Calculated properties

[r2SCAN meta-GGA] C15b ZrCu5: density = 8.56 g/cm³, energy above competing phases = 0 meV/atom, cohesive energy = 4.32 eV/atom, states at Fermi level = 0.63 per eV per atom